AlH₃(N(CH₃)₃) on the Mo(110) surface at an Cl precoverage of 8.0 per nm², simulation cell of 1.12 nm² in the surface plane
functional: r²SCAN+rVV10//rev-vdW-DF2
remark: the same calculation in rev-vdW-DF2 missed its lab check on clean surfaces; the layer rearranges into a higher form than its reference, and a lower one may exist; it may split as it lands; an adsorbed state may be short-lived
ΔΔE_ads vs. clean surface (positive = weaker binding): 1.98 eV